WC gives α-IrV (Cmmm, no. 65) a DOS within ~0.2 eV of E_F of 0.645 states/eV per atom and an average Fermi velocity of 2.789 10⁵ m/s.
DFT (LDA) gives BaSr4 (R-3m, no. 166) a DOS within ~0.2 eV of E_F of 1.145 states/eV per atom.
HISS predicts that Al2Ni (I4/mcm, no. 140) has a DOS within ~0.2 eV of E_F of 0.246 states/eV per atom.
WC gives Si2Ti2V (P4/mbm, no. 127) a DOS within ~0.2 eV of E_F of 0.554 states/eV per atom.
hybrid DFT (HSE06) predicts that AlNb2Ru3 (Cmmm, no. 65) has a DOS within ~0.2 eV of E_F of 0.328 states/eV per atom.
DFT (r2SCAN) predicts that antiperovskite Co3CuN has a DOS within ~0.2 eV of E_F of 0.388 states/eV per atom, a spin polarization around the Fermi energy of -58.53 % and a maximum local spin moment of 1.638 μ_B.
TM predicts that Rh2Ga2Ge (P-3m1) (on the lattice of Co2Ga2Ge) has a DOS within ~0.2 eV of E_F of 0.344 states/eV per atom.
WC predicts that Ge2HfNb (Imm2, no. 44) has a DOS within ~0.2 eV of E_F of 0.889 states/eV per atom and an average Fermi velocity of 2.408 10⁵ m/s.
r²SCAN+D3(BJ) gives SrMgZn2 (R3m) a DOS within ~0.2 eV of E_F of 0.499 states/eV per atom and an average Fermi velocity of 6.242 10⁵ m/s.
DFT (PBEsol) predicts that L10 IrNb (under biaxial strain of +1.6% in the (110) plane, other dimensions fixed) has a DOS within ~0.2 eV of E_F of 0.852 states/eV per atom, an average Fermi velocity of 5.991 10⁵ m/s, an energy difference ΔE with respect to the unstrained lattice of 14.79 meV per atom and an avg. in-plane stress (+ = tension) of 9.157 GPa.
optB88-vdW predicts that AgHfZr (P4/nmm, no. 129) has a DOS within ~0.2 eV of E_F of 0.981 states/eV per atom.
DFT (LDA) gives Bi2CdGe (I-42d, no. 122) a DOS within ~0.2 eV of E_F of 0.099 states/eV per atom.
rev-vdW-DF2 gives AlMo2Ti (Ama2, no. 40) a DOS within ~0.2 eV of E_F of 1.071 states/eV per atom.
r²SCAN+D3(BJ)-ATM predicts that Au3F2S (Immm, no. 71) (+1.6% [100] uniaxial strain) has a DOS within ~0.2 eV of E_F of 0.220 states/eV per atom, an energy difference ΔE with respect to the unstrained lattice of 0.903 meV per atom and a uniaxial tensile stress (negative in compression) of 1.101 GPa.
vdW-DF-C09 gives PdTa3 (Pm-3n, no. 223) a DOS within ~0.2 eV of E_F of 1.030 states/eV per atom.
DFT (PBEsol) predicts that CoLi2O2S2Sr2 (I4/mmm, no. 139) (+0.75% [001] uniaxial strain) has a DOS within ~0.2 eV of E_F of 0.291 states/eV per atom, a spin polarization around the Fermi energy of -68.87 %, a maximum local spin moment of 1.612 μ_B, an energy difference ΔE with respect to the unstrained lattice of 0.153 meV per atom and a uniaxial tensile stress (negative in compression) of 0.629 GPa.
DFT (PBEsol) gives Mg2YAu2 (I4/mmm) a DOS within ~0.2 eV of E_F of 0.518 states/eV per atom, a second-order elastic constant C11 of 80.76 GPa, a second-order elastic constant C12 of 82.69 GPa, a second-order elastic constant C13 of 66.53 GPa, a second-order elastic constant C33 of 142.7 GPa and a second-order elastic constant C44 of 24.71 GPa.
DFT (PBEsol) gives Al2Ge2La (P-3m1, no. 164) a DOS within ~0.2 eV of E_F of 0.376 states/eV per atom.
r²SCAN+D4 gives SiTe2 (Ibam, no. 72) (at a pressure of 6 GPa) a DOS within ~0.2 eV of E_F of 0.183 states/eV per atom.
LAK gives TiCoCuIn (F-43m) a DOS within ~0.2 eV of E_F of 0.984 states/eV per atom and an average Fermi velocity of 2.368 10⁵ m/s.
rSCAN gives PPtSr (P-6m2, no. 187) a DOS within ~0.2 eV of E_F of 0.431 states/eV per atom and an average Fermi velocity of 6.387 10⁵ m/s.
GFN1-xTB (tight binding) predicts that 1T-NbSe2 (P-3m1) (at 8 GPa) has a DOS within ~0.2 eV of E_F of 1.072 states/eV per atom and an average Fermi velocity of 2.597 10⁵ m/s.
DFT (PBEsol) gives AuIrSc4 (P4/mmm, no. 123) (lattice fixed to that of Ti4IrAu) a DOS within ~0.2 eV of E_F of 0.616 states/eV per atom, a spin polarization around the Fermi energy of -9.13 % and a maximum local spin moment of 0.573 μ_B.
WC gives AgCuZr (I4mm, no. 107) a DOS within ~0.2 eV of E_F of 0.542 states/eV per atom and an average Fermi velocity of 2.812 10⁵ m/s.
r²SCAN+D3(BJ) predicts that AgNb5 (Cmmm, no. 65) has a DOS within ~0.2 eV of E_F of 0.910 states/eV per atom.
rVV10 gives CuSnS3 (R-3) (-2.25% uniaxial strain along [0001], other dimensions held) a DOS within ~0.2 eV of E_F of 0.813 states/eV per atom, an energy difference ΔE with respect to the unstrained lattice of 1.268 meV per atom and a uniaxial tensile stress (negative in compression) of -0.881 GPa.
hybrid DFT (HSE06) predicts that BiLa2O2PPd2 (P4mm, no. 99) (at a pressure of 2.5 GPa) has a DOS within ~0.2 eV of E_F of 0.339 states/eV per atom.
MGGAC gives Ge2Ru (C2/m, no. 12) (at a pressure of 20 GPa) (remark: doubtful: the average over energy may be far from the value at the Fermi level itself, and can even change the other way) a DOS within ~0.2 eV of E_F of 0.145 states/eV per atom.
hybrid DFT (HSE06) predicts that In3Ir2Ta3 (P-62m, no. 189) has a DOS within ~0.2 eV of E_F of 0.465 states/eV per atom.
In the lab, unstrained CoSi2 (Fm-3m) shows a plasma energy of 5.8 eV (optical). DFT (LDA) predicts that fluorite-type CoSi2 (+2% equibiaxial strain in (111)) has a DOS within ~0.2 eV of E_F of 0.350 states/eV per atom, an average Fermi velocity of 7.305 10⁵ m/s, an intraband plasma frequency ω_p (isotropic average) of 6.408 eV, a free-carrier plasma energy in the ab plane of 6.357 eV, a c-axis Drude plasma frequency of 6.508 eV and a direction-averaged ρλ of 9.332 10⁻¹⁶ Ω m².
LDA+SOC gives IrMgRuTi (F-43m, no. 216) a DOS within ~0.2 eV of E_F of 0.728 states/eV per atom and an average Fermi velocity of 4.101 10⁵ m/s.
DFT (r2SCAN) gives CoGeNiSi (Pmn2_1, no. 31) (remark: doubtful) a DOS within ~0.2 eV of E_F of 0.307 states/eV per atom.